First-principles data

Q: What does DFT (r2SCAN) give for BaTe2O6 (Cmcm)?
A: The density is 6.12 g/cm³, the energy above competing phases is -21 meV/atom and the cohesive energy is 4.30 eV/atom.

Task: estimate the DFT (r2SCAN) result for K2C2O4 (Pbam).
Answer: density 2.44 g/cm³, energy above competing phases 33 meV/atom and cohesive energy 5.20 eV/atom

Task: estimate the DFT (r2SCAN) result for HfRhZn (Pnma).
Answer: density 11.72 g/cm³, energy above competing phases 52 meV/atom, cohesive energy 5.11 eV/atom and states at Fermi level 0.48 per eV per atom

Task: estimate the DFT (r2SCAN) result for Ce2Ru2Pb (Cmmm).
Answer: density 10.19 g/cm³, energy above competing phases 22 meV/atom, cohesive energy 5.17 eV/atom and states at Fermi level 0.70 per eV per atom

Q: What does DFT (r2SCAN) give for Ti3MoC4 (R-3m)?
A: The density is 5.88 g/cm³, the energy above competing phases is 62 meV/atom, the cohesive energy is 7.02 eV/atom and the states at Fermi level is 0.24 per eV per atom.

Task: estimate the DFT (r2SCAN) result for Mg2AlCr3S8 (R-3m).
Answer: density 3.07 g/cm³, energy above competing phases 1 meV/atom and cohesive energy 4.22 eV/atom

Task: estimate the DFT (r2SCAN) result for Ca2Ta2O7 (Cmcm).
Answer: density 6.26 g/cm³, energy above competing phases 36 meV/atom and cohesive energy 6.92 eV/atom

Q: What does DFT (r2SCAN) give for NaGaS2 (I-42d)?
A: The density is 2.86 g/cm³, the energy above competing phases is -32 meV/atom and the cohesive energy is 3.59 eV/atom.